First-principles data

We ran r²SCAN on Sc2MgIr3 in Cmmm and found that its electronic density of states N(EF) with SO coupling is 0.29 per eV per atom and its SOC-corrected cohesive energy is 5.70 eV/atom.